Cd2Sn2As3P (space group C2) by GGA-PBEsol -> energy of mixing from CdSnP2 and CdSnAs2 in the I-42d structure 1.963 meV/atom
ordered CdSnAs0.5P1.5 (space group C2, no. 5) by DFT-LDA (remark: doubtful: it includes the strain energy of another functional's geometry) -> energy of mixing from CdSnP2 and CdSnAs2 in the I-42d structure 2.165 meV/atom